Computed values

Crystal  Space group  System  Method  Remark  Result
free-standing (100) film of 8 cation layers cut from body-centred tetragonal (P42/mnm) AlN  -  indices in the a, b, c = 5.3, 5.3, 3.1 Å setting, adsorbate-free  PBEsol on r2SCAN+rVV10 geometries  not checked against measurements  surface energy γ (mean of both faces) 1.70 J/m^2; total energy minus that of bulk wurtzite (B4, P63mc) 292.9 meV per cation; energy of the crystal that it was cut from relative to the bulk wurtzite (P63mc) phase 76.8 meV per cation; magnitude of the vacuum potential step across the slab 0.00 eV
isolated slab with 12 metal-atom layers built from bulk ferroelectric Pca21 HfO2 in the (110) orientation  -  uncapped clean surfaces, c-axis polar  r2SCAN+rVV10  not checked against measurements  surface energy γ (mean of both faces) 2.08 J/m^2; energy with respect to the bulk monoclinic (P21/c) phase 439.0 meV per cation; bulk energy of the parent phase with respect to monoclinic P21/c bulk 44.8 meV per cation; magnitude of the vacuum potential step across the slab 0.01 eV
m-ZrO2 (-101) slab in vacuum (P21/c, 12 cation layers)  -  before adsorption  r2SCAN+rVV10  not checked against measurements  surface energy γ (mean of both faces) 1.65 J/m^2; energy with respect to the bulk monoclinic (P21/c) phase 304.2 meV per cation; magnitude of the vacuum potential step across the slab 0.00 eV
isolated slab with 6 metal-atom layers built from bulk ferroelectric Pca21 Hf0.5Zr0.5O2 in the (100) orientation  -  polar along c, Hf and Zr ordered in alternate layers, after adsorption of 2 H2O on each face of the 26 Å² cell  HSE06 on r2SCAN+rVV10 geometries  the same calculation in r2SCAN+rVV10 missed its lab check  surface energy γ (mean of both faces, relative to the crystal and free H2O at 0 K) 0.02 J/m^2; adsorption energy per H2O relative to the bare film (negative if favorable) -1.134 eV
isolated MgO(100) slab of 8 cation planes built from the B1 (Fm-3m) phase  -  2 by 2 cell, each surface having taken up 5 H2O for every 35 Å²  r2SCAN on r2SCAN+rVV10 geometries  the same calculation in r2SCAN+rVV10 missed its lab check  surface energy γ (mean of both faces, relative to the crystal and free H2O at 0 K) -0.92 J/m^2; adsorption energy per H2O relative to the bare film (negative if favorable) -0.883 eV
unsupported 6-cation-layer slab model of the rutile (P42/mnm) SnO2 (100) surface  -  2 by 1 cell, each surface having taken up 2 HCl for every 30 Å²  LDA on r2SCAN+rVV10 geometries  not checked against measurements  surface energy γ (mean of both faces, relative to the crystal and free HCl at 0 K) -0.66 J/m^2; energy relative to bulk rutile (P42/mnm) and isolated HCl at 0 K -210.0 meV per cation; adsorption energy per HCl relative to the bare film (negative if favorable) -2.088 eV
freestanding Ga2O3 membrane with (001) faces and 6 cation layers, taken from the β polymorph (C2/m)  -  planes indexed in a 12.2 × 3.0 × 5.8 Å lattice, (2×1) surface mesh, loading of 1 H2O/37 Å² on each face  r2SCAN+rVV10  this method missed its lab check  surface energy γ (mean of both faces, relative to the crystal and free H2O at 0 K) 0.77 J/m^2; adsorption energy per H2O relative to the bare film (negative if favorable) -2.566 eV
(111) cubic Mo3Al surface  No. 223  outer planes as cut: Mo3/Al/Mo3/Al at depths of 0.0/0.7/1.4/2.1 Å  RPBE//rev-vdW-DF2  not checked against measurements  surface energy γ (at mid-range chemical potentials) 3.05 J/m^2
MoSi2  -  (4 3 -1) face, C11b structure, unreconstructed, vicinal to (110), lowest-energy edge termination in PBEsol at midway chemical potentials, whose least coordinated atom is Si with 5 neighbours, stoichiometric  r2SCAN+rVV10 on rescaled PBEsol geometries  not checked against measurements  surface energy γ 2.67 J/m^2
unsupported 6-cation-layer slab model of the rutile (P42/mnm) TiO2 (100) surface  -  2×2 cell, with 1 × (O replaced by 2 F) on each face per 54 Å² cell  r2SCAN on r2SCAN+rVV10 geometries  not checked against measurements  surface energy γ (mean of both faces, relative to the crystal and free HF and H2O at 0 K) 0.44 J/m^2; E(products) − E(reactants) per O replaced by 2 F when the clean slab reacts with HF and liberates H2O -1.616 eV; magnitude of the vacuum potential step across the slab 0.03 eV
(10-12) hexagonal WAl5 surface  No. 182  outer planes as cut: AlW/Al2/Al2/Al2 at depths of 0.0/0.5/1.0/1.5 Å  optB88-vdW//rev-vdW-DF2  not checked against measurements  surface energy γ (at mid-range chemical potentials) 2.03 J/m^2